{"formula": "FrLaS2", "sg": "R-3m", "xc": "r²SCAN+rVV10", "average QTAIM atomic volume of Fr [Å³]": 41.4, "average QTAIM atomic volume of La [Å³]": 21.7, "average QTAIM atomic volume of S [Å³]": 34.7}
{"formula": "VCu6Zn5", "sg": "Cmmm", "xc": "DFT-r2SCAN", "average QTAIM atomic volume of V [Å³]": 10.9, "average QTAIM atomic volume of Cu [Å³]": 13.1, "average QTAIM atomic volume of Zn [Å³]": 12.4}
{"formula": "Mg4PtAu", "sg": "R-3m, #166", "xc": "DFT-r2SCAN", "average QTAIM atomic volume of Mg [Å³]": 7.4, "average QTAIM atomic volume of Pt [Å³]": 48.8, "average QTAIM atomic volume of Au [Å³]": 47.6}
{"formula": "CsRbZrTe3", "sg": "C2/c, #15", "xc": "r²SCAN+rVV10", "average QTAIM atomic volume of Cs [Å³]": 43.2, "average QTAIM atomic volume of Rb [Å³]": 30.5, "average QTAIM atomic volume of Zr [Å³]": 16.9, "average QTAIM atomic volume of Te [Å³]": 54.1}
{"formula": "Hf4NiGe", "sg": "I422", "xc": "DFT-r2SCAN", "average QTAIM atomic volume of Hf [Å³]": 18.1, "average QTAIM atomic volume of Ni [Å³]": 18.0, "average QTAIM atomic volume of Ge [Å³]": 21.2}
{"formula": "CsKIrF6", "sg": "P312, #149", "xc": "DFT-r2SCAN", "average QTAIM atomic volume of Cs [Å³]": 38.1, "average QTAIM atomic volume of K [Å³]": 19.9, "average QTAIM atomic volume of Ir [Å³]": 12.4, "average QTAIM atomic volume of F [Å³]": 16.9}
{"formula": "Y8PTe4Se3", "sg": "R-3m", "xc": "r²SCAN+rVV10", "average QTAIM atomic volume of Y [Å³]": 16.5, "average QTAIM atomic volume of P [Å³]": 31.5, "average QTAIM atomic volume of Te [Å³]": 39.9, "average QTAIM atomic volume of Se [Å³]": 31.8}
{"formula": "MoFe2Ni", "sg": "I-4m2, #119", "xc": "DFT-r2SCAN", "average QTAIM atomic volume of Mo [Å³]": 14.0, "average QTAIM atomic volume of Fe [Å³]": 11.3, "average QTAIM atomic volume of Ni [Å³]": 12.1}
{"formula": "Y3Mg3PdAu2", "sg": "P-62m, #189", "xc": "DFT-r2SCAN", "average QTAIM atomic volume of Y [Å³]": 17.2, "average QTAIM atomic volume of Mg [Å³]": 8.1, "average QTAIM atomic volume of Pd [Å³]": 44.1, "average QTAIM atomic volume of Au [Å³]": 40.5}
{"formula": "Ba2RhInN", "sg": "P4/mmm, #123", "xc": "r²SCAN+rVV10", "average QTAIM atomic volume of Ba [Å³]": 27.2, "average QTAIM atomic volume of Rh [Å³]": 26.3, "average QTAIM atomic volume of In [Å³]": 37.7, "average QTAIM atomic volume of N [Å³]": 13.7}
{"formula": "CrAsO4 (chromium arsenate)", "sg": "Cmmm, #65", "xc": "r²SCAN+U", "average QTAIM atomic volume of Cr [Å³]": 7.4, "average QTAIM atomic volume of As [Å³]": 6.0, "average QTAIM atomic volume of O [Å³]": 10.9}
{"formula": "BaCu2GeS4", "sg": "P3_121, #152", "xc": "DFT-r2SCAN", "average QTAIM atomic volume of Ba [Å³]": 25.4, "average QTAIM atomic volume of Cu [Å³]": 15.1, "average QTAIM atomic volume of Ge [Å³]": 13.3, "average QTAIM atomic volume of S [Å³]": 26.0}
{"formula": "C2H8B2F6LiNO", "sg": "Cmcm, #63", "xc": "r²SCAN+rVV10", "average QTAIM atomic volume of F [Å³]": 14.6}
{"formula": "YRhIn4", "sg": "Cmcm", "xc": "DFT-r2SCAN", "average QTAIM atomic volume of Y [Å³]": 17.9, "average QTAIM atomic volume of Rh [Å³]": 22.1, "average QTAIM atomic volume of In [Å³]": 23.9}
{"formula": "ZrNiPdZn", "sg": "F-43m, #216", "xc": "DFT-r2SCAN", "average QTAIM atomic volume of Zr [Å³]": 12.9, "average QTAIM atomic volume of Ni [Å³]": 15.3, "average QTAIM atomic volume of Pd [Å³]": 19.1, "average QTAIM atomic volume of Zn [Å³]": 13.3}
{"formula": "VGaSn", "sg": "Pnma, #62", "xc": "DFT-r2SCAN", "average QTAIM atomic volume of V [Å³]": 12.6, "average QTAIM atomic volume of Ga [Å³]": 18.0, "average QTAIM atomic volume of Sn [Å³]": 26.5}
{"formula": "La6Rh3Au", "sg": "P21/m", "xc": "DFT-r2SCAN", "average QTAIM atomic volume of La [Å³]": 26.9, "average QTAIM atomic volume of Rh [Å³]": 32.7, "average QTAIM atomic volume of Au [Å³]": 37.3}
{"formula": "Bi3Te2S", "sg": "P-3m1, #164", "xc": "r²SCAN+rVV10", "average QTAIM atomic volume of Bi [Å³]": 29.3, "average QTAIM atomic volume of Te [Å³]": 38.0, "average QTAIM atomic volume of S [Å³]": 30.2}
{"formula": "In2HfI4Br2", "sg": "C2/m, #12", "xc": "r²SCAN+rVV10", "average QTAIM atomic volume of In [Å³]": 32.7, "average QTAIM atomic volume of Hf [Å³]": 13.4, "average QTAIM atomic volume of I [Å³]": 43.9, "average QTAIM atomic volume of Br [Å³]": 36.4}
{"formula": "Ti4AgGaC2", "sg": "P6_3/mmc, #194", "xc": "DFT-r2SCAN", "average QTAIM atomic volume of Ti [Å³]": 9.9, "average QTAIM atomic volume of Ag [Å³]": 23.2, "average QTAIM atomic volume of Ga [Å³]": 21.9, "average QTAIM atomic volume of C [Å³]": 13.1}
{"formula": "YMnAl", "sg": "Imma", "xc": "DFT-r2SCAN", "average QTAIM atomic volume of Y [Å³]": 17.2, "average QTAIM atomic volume of Mn [Å³]": 21.3, "average QTAIM atomic volume of Al [Å³]": 21.9}
{"formula": "Lu4Ni13C4", "sg": "Cmmm, #65", "xc": "DFT-r2SCAN", "average QTAIM atomic volume of Lu [Å³]": 13.7, "average QTAIM atomic volume of Ni [Å³]": 12.9, "average QTAIM atomic volume of C [Å³]": 9.2}
{"formula": "Ni8GaB2", "sg": "C2/m, #12", "xc": "DFT-r2SCAN", "average QTAIM atomic volume of Ni [Å³]": 10.5, "average QTAIM atomic volume of Ga [Å³]": 11.4, "average QTAIM atomic volume of B [Å³]": 7.1}
{"formula": "MgCrRh14", "sg": "P4/mmm, #123", "xc": "DFT-r2SCAN", "average QTAIM atomic volume of Mg [Å³]": 4.8, "average QTAIM atomic volume of Cr [Å³]": 9.8, "average QTAIM atomic volume of Rh [Å³]": 14.7}
{"formula": "Y12Co6In", "sg": "Im-3, #204", "xc": "DFT-r2SCAN", "average QTAIM atomic volume of Y [Å³]": 20.2, "average QTAIM atomic volume of Co [Å³]": 26.4, "average QTAIM atomic volume of In [Å³]": 47.9}
{"formula": "Y2Pd4Au3", "sg": "C2/m, #12", "xc": "DFT-r2SCAN", "average QTAIM atomic volume of Y [Å³]": 13.9, "average QTAIM atomic volume of Pd [Å³]": 18.9, "average QTAIM atomic volume of Au [Å³]": 21.1}
{"formula": "AsP3", "sg": "Cm, #8", "xc": "r²SCAN+rVV10", "average QTAIM atomic volume of As [Å³]": 21.1, "average QTAIM atomic volume of P [Å³]": 20.5}
{"formula": "Zr5NiSb9", "sg": "P4/n", "xc": "DFT-r2SCAN", "average QTAIM atomic volume of Zr [Å³]": 15.6, "average QTAIM atomic volume of Ni [Å³]": 15.7, "average QTAIM atomic volume of Sb [Å³]": 28.1}
{"formula": "CeCd2MnO6", "sg": "P2_1/c, #14", "xc": "r²SCAN+U", "average QTAIM atomic volume of Ce [Å³]": 15.0, "average QTAIM atomic volume of Cd [Å³]": 14.2, "average QTAIM atomic volume of Mn [Å³]": 6.7, "average QTAIM atomic volume of O [Å³]": 12.0}
{"formula": "CdVO3", "sg": "Pnma, #62", "xc": "r²SCAN+U", "average QTAIM atomic volume of Cd [Å³]": 15.2, "average QTAIM atomic volume of V [Å³]": 7.9, "average QTAIM atomic volume of O [Å³]": 14.7}
{"formula": "Ba2SrIn", "sg": "P4/mmm, #123", "xc": "DFT-r2SCAN", "average QTAIM atomic volume of Ba [Å³]": 38.8, "average QTAIM atomic volume of Sr [Å³]": 67.5, "average QTAIM atomic volume of In [Å³]": 56.2}
{"formula": "AlB", "sg": "R3m, #160", "xc": "DFT-r2SCAN", "average QTAIM atomic volume of Al [Å³]": 11.2, "average QTAIM atomic volume of B [Å³]": 11.0}